DFT results

| compound | symmetry | method | formation energy [eV/atom] |
|---|---|---|---|
| Cs$_2$HgOBr$_2$ | C2/m | r2SCAN+rVV10 | -1.48 |